DFT results

Compound & Symmetry & Case & Method & Ionization energy [eV] \\
\hline
Al1 Ga2 Sb3 & I$\bar{4}$m2, #119 & (116)-oriented surface, terminated by Al1 Ga2 Sb3 over Al1 Ga2 Sb3, from the bulk band edges & HSE & 4.93 \\
ZnPt(CN)4 & P42/mcm & (100) surface, ending in half a plane of Zn over 2 N, from the bulk band edges & r²SCAN & 7.91 \\
C6 Fe1 K1 La1 N6 & P$\bar{3}$1c, #163 & (10$\bar{1}$2)-oriented surface, terminated by N over N (out of C$_{2}$N), 2 C (out of C$_{2}$N) and N, from the bulk band edges & HSE & 6.75 \\
Sr5Ga6O14 & P21/c & (001) surface, ending in half a plane of Sr over Sr, from the bulk band edges & r²SCAN & 3.02 \\
Cu2 O3 & R$\bar{3}$c, #167 & (0001)-oriented surface, terminated by Cu over 3 O, from the bulk band edges & r²SCAN & 6.70 \\
Ca3 Ge1 N3 & R$\bar{3}$, #148 & (01$\bar{1}$2)-oriented surface, terminated by Ca over N, from the bulk band edges & r²SCAN & 3.03 \\
Ag2 Cr2 Ge1 S6 & C2/m, #12 & (010)-oriented surface, terminated by GeS$_{2}$ over AgCr, from the bulk band edges & r²SCAN & 6.61 \\
F12 Mn3 Sr1 Tl4 & Im$\bar{3}$m, #229 & (310)-oriented surface, terminated by 2 F (out of 3 F) over Tl$_{2}$Mn$_{2}$F$_{2}$, from the bulk band edges & r²SCAN+U & 4.98 \\
Ca1 Sn1 Sr2 Te4 & P2/m, #10 & (001)-oriented surface, terminated by a half-occupied layer of SrSn over 2 Te, from the bulk band edges & r²SCAN+rVV10 & 3.39 \\
Sr2Ga2S5 & Pbca & (100) surface, ending in half a plane of Sr2S2 over S, from the bulk band edges & r²SCAN & 5.30 \\
Ag1 Sc1 Se2 & P$\bar{3}$m1, #164 & (10$\bar{1}$2)-oriented surface, terminated by Se over AgSc, from the bulk band edges & HSE & 5.73 \\
Ca1 O4 Sn2 & Imma, #74 & (001)-oriented surface, terminated by Sn over 2 O, from the bulk band edges & r²SCAN & 3.63 \\